Computed values

| Crystal | Symmetry | System | Theory | Superconducting transition temperature from isotropic Eliashberg theory [K] |
|---|---|---|---|---|
| hexagonal Zn5Ba | P6/mmm | spin-orbit: if heavy | isotropic Eliashberg theory in r2SCAN | 2.9 |